Simulation summary

compound, symmetry, method, result
GaTi4O3, P-3m1, DFT-r2SCAN, ΔHf -1.94 eV/atom
Ba13B66, Amm2, r²SCAN+rVV10, Wulff shape elongation 1.01; Wulff shape flatness 8.11; surface area fraction of the dominant form on the equilibrium crystal shape 82 %; weighted surface energy of the Wulff shape 0.62 J m⁻²; sphericity of the equilibrium crystal shape 0.49